{"compound": "cubic Sc2Lu2C3", "space_group": "I2_13", "method": "r²SCAN+rVV10", "bulk modulus [GPa]": 102}
{"compound": "Fe7Pd3", "space_group": "P-1", "method": "r2SCAN", "bulk modulus [GPa]": 175}
{"compound": "Y6Ge5Te", "space_group": "Cmcm", "method": "r2SCAN", "bulk modulus [GPa]": 75}
{"compound": "cubic TiY3O6", "space_group": "Ia-3", "method": "r²SCAN+U", "bulk modulus [GPa]": 154}
{"compound": "tetragonal Ir4NdCsSi4", "space_group": "P4/nmm", "method": "r2SCAN", "bulk modulus [GPa]": 74}
{"compound": "trigonal ZnSe", "space_group": "P-3m1", "method": "r²SCAN+rVV10", "bulk modulus [GPa]": 29, "observed": "ZnSe (F-43m): bulk modulus 64 GPa"}
{"compound": "orthorhombic Ru2MgHo2Si3", "space_group": "Cmcm", "method": "r2SCAN", "bulk modulus [GPa]": 114}
{"compound": "PbZn2O4", "space_group": "P4122", "method": "r²SCAN+rVV10", "bulk modulus [GPa]": 151}
{"compound": "tetragonal PbZn3PdHf9", "space_group": "P4mm", "method": "r²SCAN+rVV10", "bulk modulus [GPa]": 119}
{"compound": "L11 CuNi", "method": "r2SCAN", "bulk modulus [GPa]": 194}
{"compound": "rhombohedral C4HB3N3", "space_group": "R-3m", "method": "r²SCAN+rVV10", "bulk modulus [GPa]": 144}
{"compound": "trigonal Ta2NiO6", "space_group": "P321", "method": "r²SCAN+U", "bulk modulus [GPa]": 226}